PBEsol run on 1T-LiTiSe2 (P-3m1) finished: volume per atom = 18 A^3/atom
r²SCAN run on Au2SiP2 (Cmcm), at p = 4.5 GPa finished: density of states within about 0.2 eV of the Fermi energy = 0.310 states/eV per atom